DFT results

crystal; symmetry; method; theoretical least direct gap [eV]
ScMoO2; C2/c; r2SCAN+U+rVV10; 0.54